DFT results

quartz (SiO2) (P3221), substitutional C on the Si site paired with substitutional Ge on the Si site, overall spin moment 0 μB when the defect charge is 0, 1 μB when it is -1
functional: HISS
remark: one charge is never the lowest (negative U); one vibration describes it poorly; from an extrapolated curve; such values missed their lab check
Huang–Rhys factor in charge state -1, starting from the geometry of charge state 0: 81

amorphous indium zinc oxide with an atomic In:Zn ratio of 1:2, H atom (neighbours Zn at 1.68 Å (which has 3 O), In at 1.86 Å (4 O); nearest O at 2.72 and 2.79 Å) at an O vacancy holding two H (charge 0; as two H on metals; the missing O was bonded to 2 In and 1 Zn; nearest metals Zn at 1.8 Å, In at 1.9 Å, In at 2.4 Å, In at 3.1 Å and Zn at 3.6 Å)
functional: LAK on r2SCAN geometries
remark: such values missed their lab check, which had only other elements; a learned potential made the glass
C_Q (e²qQ/h) of ²H: 0.052 MHz
electric field gradient asymmetry parameter: 0.77

p(2×2) asymmetric-dimer phase of clean Si0.5Ge0.5(100), C atom (bonded to 3 H and C; one of 2 alike) of intact adsorbed Ru(EtCp)2, θ = 0.82 nm⁻²
functional: r2SCAN+rVV10
remark: one random arrangement of the alloy; partly dissociated, with a bond stretched by over 18%
interatomic distance between bonded C and H atoms: 1.09 Å
carbon–carbon bond length: 1.53 Å
z coordinate relative to the highest non-hydrogen atom of the slab without adsorbate: 3.4 Å

GaAlSb2 (P-4m2), substitutional Ag on the Al site, ordered structure, atoms exchanged with the bulk elements
functional: r2SCAN+rVV10 with HSE06 band edges
remark: not checked against measurements
formation energy for EF in the middle of the band gap: 1.89 eV
lowest-formation-energy charge state at midgap: -2 e